Calculated properties

When an As vacancy with added O near the Al2O3/As-terminated In0.5Ga0.5As(001) interface (1.1 Å into the In0.5Ga0.5As from its upper (001) interface with Al2O3, arsenic-terminated (interface 1)) is calculated with r2SCAN (remark: one site in one model; one charge is only metastable; includes a wider rearrangement of the stack; the same calculation in HSE06 missed its lab check), the +1/-1 trap level above the In0.5Ga0.5As valence band edge is 0.20 eV and the 0/-1 trap level above the In0.5Ga0.5As valence band edge is -0.35 eV.